Calculations on one Re atom on free-standing graphene with a four-atom hole (one C and its three neighbours) whose 6 rim atoms each carry one H (where it lands) with r2SCAN+rVV10 yield an atoms-in-molecules (AIM) charge on Re of 0.65 e, a Hirshfeld spin moment of Re of 1.88 μ_B, a total magnetisation of 3 μ_B and a nearest-neighbour Re–C distance of 2.05 Å.